DFT results

Crystal, System, Theory, Remark, Result
MoCl5 on the hydroxylated (001) facet of anatase-phase TiO2 carrying 4.7 terminal OH groups per nm², "undissociated, 0.78 molecules/nm²", r2SCAN+rVV10, the real surface's reconstruction is left out, "minimum Mo-O distance between adsorbate Mo and surface O 2.14 Å; shortest O-H···Cl hydrogen bond length, from surface H to acceptor Cl 2.37 Å; largest change in d(Mo–Cl) from the free to the adsorbed molecule 0.118 Å"
"MoO2Cl2 adsorption on OH- and H-covered Ge(100)-2×1, one OH and one H per dimer, all OH on the same side of the row", "undissociated, 0.78 molecules/nm²", r2SCAN+rVV10, -, minimum Mo-O distance between adsorbate Mo and surface O 2.19 Å; d_min(H···O) for O-H···O hydrogen bonds donated by the surface 1.95 Å; largest change in d(Mo–Cl) from the free to the adsorbed molecule 0.078 Å; largest change in d(Mo–O) from the free to the adsorbed molecule 0.024 Å
"Mo(NMe2)4 adsorbed on Mo(110), with half a layer of O in threefold hollows (2×1)", "undissociated, 0.89 molecules/nm²", rev-vdW-DF2, -, minimum Mo-O distance between adsorbate Mo and surface O 2.15 Å
MoOCl4 adsorbed on Ir(111)-(2×2)-O with 0.25 ML O in fcc hollows, "undissociated, 0.98 molecules/nm²", rev-vdW-DF2, "at best metastable, as a reacted form is lower in r2SCAN+rVV10", minimum Mo-O distance between adsorbate Mo and surface O 2.05 Å
MoCl5 adsorbed on amorphous Al2O3 with 7.2 OH per nm², "coverage 0.90 per nm², intact", r2SCAN+rVV10, "one small patch, and a learned potential made the glass; the surface is metastable, as it has a lower form", "minimum Mo-O distance between adsorbate Mo and surface O 2.09 Å; shortest O-H···Cl hydrogen bond length, from surface H to acceptor Cl 2.26 Å; largest change in d(Mo–Cl) from the free to the adsorbed molecule 0.139 Å"